Simulation summary

Q: What does PET-MAD-S 1.6 (machine-learned potential) give for Cd5S4Se (space group R3m)?
A: The formation energy is -0.8 eV per atom.

Task: estimate the GGA-PBEsol result for WSnCo2O7 (space group Cm).
Answer: formation energy -1.4 eV per atom

Task: estimate the PET-OMAD-S (machine-learned potential) result for Ge2GaSbTe5 (space group R3m) (remark: doubtful: it includes the strain energy of another functional's geometry).
Answer: formation energy -0.1 eV per atom

Task: estimate the PBE+U result for Pb2CoCa7O12 (space group C2).
Answer: formation energy -2.5 eV per atom

Q: What does GGA-PBE give for Ga2Al5As7 (space group C2) (C2 order with 43% unlike pairs) (remark: doubtful: it includes the strain energy of another functional's geometry)?
A: The formation energy is -0.5 eV per atom.

Task: estimate the PBE+U result for V2YBaO6 (space group P-1).
Answer: formation energy -3.0 eV per atom

Task: estimate the PET-OMat-S (machine-learned potential) result for Ag6GeCrS8 (space group Pm).
Answer: formation energy -0.2 eV per atom

Task: estimate the GGA-PBE result for Ru4Ge3C (space group R3).
Answer: formation energy 0.0 eV per atom

Task: estimate the PET-OMat-S (machine-learned potential) result for In4P3As (space group Cm).
Answer: formation energy -0.2 eV per atom

Q: What does PBE+U give for Cr2Hf4K2O13 (space group C2/m)?
A: The formation energy is -3.1 eV per atom.

Task: estimate the GGA-PBEsol result for Tl6TeO6 (space group R-3) (remark: doubtful: it includes the strain energy of another functional's geometry).
Answer: formation energy -0.8 eV per atom

Q: What does PET-MAD-S 1.6 (machine-learned potential) give for WTiSi4 (space group F222)?
A: The formation energy is -0.4 eV per atom.

Task: estimate the GGA-PBEsol result for AlSc7N8 (space group Fmm2).
Answer: formation energy -1.8 eV per atom

Q: What does GGA-PBEsol give for Ga4N2PAs (space group Pm)?
A: The formation energy is -0.2 eV per atom.

Q: What does revPBE give for In2O3 (space group Pnma)?
A: The formation energy is -1.2 eV per atom.
As measured, In2O3 (C-M2O3 type, Ia-3) has a formation enthalpy of -926 kJ/mol (298 K).

Task: estimate the GGA-PBEsol result for rock-salt TiN (space group Fm-3m).
Answer: formation energy -2.0 eV per atom
As measured, it has a formation enthalpy of -338 kJ/mol (cubic, 298 K).

Task: estimate the MACE-MPA-0 (machine-learned potential) result for monoclinic WP2.
Answer: formation energy -0.4 eV per atom

Q: What does r²SCAN give for KH2PO3S (space group Cm) (remark: doubtful: it includes the strain energy of another functional's geometry)?
A: The formation energy is -1.6 eV per atom.

Task: estimate the r²SCAN result for Cd3SSe2 (space group P-3m1).
Answer: formation energy -0.7 eV per atom

Task: estimate the GGA-PBE result for Ta2LiCsO6 (space group Pmm2) (remark: doubtful: it includes the strain energy of another functional's geometry).
Answer: formation energy -2.6 eV per atom

Task: estimate the MACE-MPA-0 (machine-learned potential) result for NbPb2ScO6 (space group Amm2).
Answer: formation energy -2.4 eV per atom

Q: What does SevenNet-l3i5 (machine-learned potential) give for PdNi (space group P-3m1)?
A: The formation energy is 0.1 eV per atom.

Task: estimate the SCAN result for In3BiSe2Te4 (space group Imm2) (remark: doubtful: it includes the strain energy of another functional's geometry).
Answer: formation energy -0.2 eV per atom

Task: estimate the LAK result for PtFeNi2 (space group Pmmm) (remark: not the ground state; doubtful: it includes the strain energy of another functional's geometry).
Answer: formation energy 0.0 eV per atom